Calculated properties

Calculations on La4Ir2Ge in I-42d with r2SCAN yield a magnitude of e²qQ/h at the Ge site of 19.5 MHz and a Ge NQR frequency ν_NQR (highest line) of 3.24 MHz.

With r2SCAN, we obtain for HfRh₄In₃ in I4/mmm an optical absorption per unit volume of a small spherical particle in water between 400 and 700 nm of 13 μm²/μm³ and an optical absorption per unit volume of a small spherical particle in water between 700 and 1350 nm of 5.3 μm²/μm³.

Calculations on LuCuSn in P6₃/mmc with r2SCAN yield an imaginary part of the dielectric constant due to interband transitions at 0.5 eV of 13, an imaginary part of the dielectric constant due to interband transitions at 0.75 eV of 35, an imaginary part of the dielectric constant due to interband transitions at 1 eV of 49, an imaginary part of the dielectric constant due to interband transitions at 1.25 eV of 25, an imaginary part of the dielectric constant due to interband transitions at 1.5 eV of 21 and an imaginary part of the dielectric constant due to interband transitions at 2 eV of 17.

Calculations on LaNi₅P₃ in Cmcm with r2SCAN yield a bulk elastic modulus of 173 GPa.

With r2SCAN, we obtain for La₂RhGe in Amm2 a reflectance at 450 nm of 47 %, a reflectance at 550 nm of 52 %, a reflectance at 633 nm of 53 % and a reflectance at 650 nm of 53 %.

With r2SCAN+rVV10, we obtain for La₄Bi₂SbN₂ in C2/m an enthalpy of formation of -1.3 eV per atom.

Calculations on UH4I5 in I4 with r2SCAN+rVV10 yield an enthalpy of formation of -0.5 eV per atom.

Calculations on C₁₀H₁₃ClO₂ in P2₁ with r2SCAN+rVV10 shifted to the HSE06 gap yield a direct-transition absorption onset at α = 1 × 10⁴ cm⁻¹ of 4.70 eV, a calculated offset of the absorption onset above the band gap of 0.01 eV, a direct-transition absorption onset at α = 10 × 10⁴ cm⁻¹ of 4.72 eV, a direct absorption coefficient at 589 nm of 0.00 per μm and an ideal solar cell efficiency for a 0.5 μm thick absorber with direct absorption only of 0.0 %.

Calculations on Pt3RhTe8 in C2/m with r2SCAN+rVV10 yield a N(EF) with SOC of 0.19 per eV per atom.

Calculations on CsRb₂TlCl₆ in R3̄ with r2SCAN + SOC yield a r²SCAN bandgap including SOC of 3.13 eV.

With r2SCAN, we obtain for Hf₂ZrFeIr₂Al₃ in Cm a Fermi-level DOS projected onto Hf 5d orbitals (per eV per Hf atom) of 0.50, a Fermi-level DOS projected onto Zr 4d orbitals (per eV per Zr atom) of 0.53, a Fermi-level DOS projected onto Fe 3d orbitals (per eV per Fe atom) of 0.96, a Fermi-level DOS projected onto Ir 5d orbitals (per eV per Ir atom) of 0.30 and a Fermi-level DOS projected onto Al 3p orbitals (per eV per Al atom) of 0.27.

Calculations on SrNiAu₁₁ in C2/m with r2SCAN yield an enthalpy of formation of -0.2 eV per atom.

Calculations on Sm2Pd2Cd in P4/mbm with r2SCAN yield a nearest-neighbour spacing d(Pd–Pd) of 2.79 angstrom, a nearest-neighbour Sm–Pd distance of 2.89 angstrom and a nearest-neighbour Pd–Cd distance of 3.04 angstrom.

With r2SCAN, we obtain for MgRhPdCu in F4̄3m a nearest-neighbour Mg–Pd distance of 2.62 angstrom, a nearest-neighbour Mg–Rh distance of 2.62 angstrom and a nearest-neighbour Rh–Cu distance of 2.62 angstrom.

With r2SCAN, we obtain for Ag₅AsS₅ in C2/m (remark: metallic, and in good metals electrons carry most of the heat) a Pugh ratio (K/G) of 2.80, a longitudinal acoustic velocity of 3.74 km/s, a shear sound velocity of 1.84 km/s, a Debye-averaged speed of sound of 2.07 km/s, a Debye temperature (ΘD) of 229 K and a κL,min of 0.57 W/(m K).

With r2SCAN, we obtain for SrScCu2 in P4/mmm a volume of 21 Å3/atom.

With r2SCAN, we obtain for MnCr₂Se₄ in Fd3̄m a rigidity modulus of 29.3 GPa, a Young's modulus (Y) of 77.7 GPa, a Poisson's ratio of 0.33, a crystal density of 5.21 g/cm3, a bulk modulus of elasticity of 75.0 GPa and a universal anisotropy index (5G_V/GR + KV/KR − 6) of 0.36.

Calculations on MoFe₁₁C₄ in P1 with r2SCAN yield a Mo 4d orbital occupancy per atom of 5.3, an occupied Mo 4d band centre relative to EF of -3.51 eV, a Fe 3d orbital occupancy per atom of 6.6, an occupied Fe 3d band centre relative to EF of -2.89 eV, a C 2p orbital occupancy per atom of 3.5 and an occupied C 2p band centre relative to EF of -5.48 eV.

Calculations on Sr4IrAu in P4/mmm with r2SCAN yield a Fermi-level DOS projected onto Sr 4d orbitals (per eV per Sr atom) of 0.12, a Fermi-level DOS projected onto Ir 5d orbitals (per eV per Ir atom) of 0.058 and a Fermi-level DOS projected onto Au 5d orbitals (per eV per Au atom) of 0.006.

With r2SCAN+rVV10 shifted to the HSE06 gap, we obtain for C₇H₅MnNO₅ in P2₁/c a refractive index for 589 nm light polarised at an angle of 3° to the a-axis of 1.63, a refractive index at 589 nm approximately along c* of 1.87 and a refractive index along the b axis at 589 nm of 1.89.

Calculations on Ba₂Au₂SnAs in P6̄m2 with r2SCAN yield a bare conduction-electron plasma energy Ep of 3.06 eV, a lowest unscreened intraband plasma energy over electric-field directions of 0.47 eV, a lowest plasmon energy of 10.61 eV, an αs (opaque sample) of 56 %, a VLT (10 nm film) of 41 % and a hyperbolic spectral bandwidth Δ(ħω) of 0.35 eV.

Calculations on La₂PN₄ in Pnma with HSE06 yield a calculated energy gap for one spin direction of 3.65 eV.

With r2SCAN, we obtain for AgRhTeO6 in P-31c a maximum local spin magnetic moment μ_spin within a sphere of 0.49 μ_B.

Calculations on TaPd₂Cu in I4/mmm with r2SCAN yield a worst-axis ρ0λ of 26.3 ×10⁻¹⁶ Ω m².

Calculations on the 193Ir Mössbauer resonance in W₃Rh₂Ir₃ in Immm with r2SCAN yield an average isomer shift relative to Ir metal of 0.82 mm/s.

With r2SCAN+rVV10, we obtain for Pb3SbCl3 in P21/m an EFG tensor eigenvalue Vzz for Sb of -3.71 ×10²¹ V/m², an asymmetry parameter of the electric field gradient at Sb of 0.76, a magnitude of e²qQ/h at the Sb site of 48.7 MHz and a Sb NQR frequency ν_NQR (highest line) of 13.4 MHz.

Calculations on Tl₂PbOsO₆ in R3̄ with HSE06 yield a calculated band-gap energy of 0.6 eV.

Calculations on Nb₂Mn₄Ga₃C₃ in C2/c with r2SCAN yield a nearest-neighbour Mn–C distance of 2.03 angstrom, a nearest-neighbour Nb–C distance of 2.15 angstrom and a nearest-neighbour Mn–Ga distance of 2.62 angstrom.

With r2SCAN+rVV10, we obtain for Ba₂In₃PaTe₆ in C2/m a volume of 38 Å3/atom.

Calculations on InSb₂Se in Pm with r2SCAN+rVV10 yield a N(EF) with SOC of 0.30 per eV per atom.

With r2SCAN+rVV10, we obtain for Ba₂MgHfS₅ in Cmc2₁ an enthalpy of formation of -2.1 eV per atom.

With r2SCAN+rVV10 shifted to the HSE06 gap, we obtain for ordered SrBr₁.₆Cl₀.₄ in P4/n a direct-transition absorption onset at α = 1 × 10⁴ cm⁻¹ of 5.96 eV, a calculated offset of the absorption onset above the band gap of 0.16 eV, a direct-transition absorption onset at α = 10 × 10⁴ cm⁻¹ of 6.47 eV, a direct absorption coefficient at 589 nm of 0.00 per μm and an ideal solar cell efficiency for a 0.5 μm thick absorber with direct absorption only of 0.0 %.